Computed values

Calculations on VOs3B8 (#194) with DFT-r2SCAN yield a r2SCAN electron-phonon resistivity at 300 K in the lowest-resistivity direction of 5.13 micro-ohm cm, a resistivity anisotropy ρ_max/ρ_min (r2SCAN) of 5.90, a ρph(77 K) from Ziman's formula with r2SCAN of 0.95 micro-ohm cm, a relative temperature coefficient of the electron-phonon resistivity, d(ln ρ)/dT, at 300 K of 0.453 % per K, a Drude mean free time of electrons at 300 K from the r2SCAN functional of 22.5 fs and a Drude plasma frequency calculated with r2SCAN of 4.36 eV.
Calculations on ScZrN (#187) with DFT-r2SCAN yield a magnetic moment per atom of 0.00 μ_B/atom.
Calculations on YNi4In3O14 (#166) with r2SCAN+U yield a theoretical density of 6.59 g cm⁻³ and a decomposition energy (negative if stable) of 56 meV/atom.
Calculations on Ba3CaMg5Bi6 (P31m) (wavelength: 980, thickness: 1000, diameter: 20, bias: 1, gap: G0W0, bands: hse06) with a photodiode's simulation (drift-diffusion, with G0W0's gap, HSE06's carriers and r2SCAN's spectrum) yield a photodiode cut-off frequency of 14.95 GHz, a quantum efficiency at a wavelength of 980 nm of 87 %, a bandwidth-efficiency product of 13.01 GHz and a photocurrent density at saturation of 1853.7 A/cm².
With DFT-r2SCAN, we obtain for Ca2HfSnO6 (#146) a V/N of 13.4 Å^3/atom.
Calculations on SmNiC2 (Amm2) with DFT-r2SCAN yield a bulk modulus B0 of 161 GPa.
Calculations on trimagnesium dinitride (#206) with DFT-r2SCAN yield a κL along the highest-κ direction at 300 K (r2SCAN, BTE) of 14.47 W m⁻¹ K⁻¹.
Calculations on HgZn10Tl (#141) with DFT-r2SCAN yield a theoretical density of 8.72 g cm⁻³, a decomposition energy (negative if stable) of 54 meV/atom, an atomisation energy per atom of 1.39 eV/atom and a density of states at the Fermi energy of 0.23 per eV per atom.